{"formula": "As₂P", "sg": "Cm", "xc": "r²SCAN + spin-orbit coupling", "spin splitting ΔEVB [meV]": 4, "α (VB spin splitting) [eV Å]": 0.10, "conduction-band spin splitting [meV]": 19}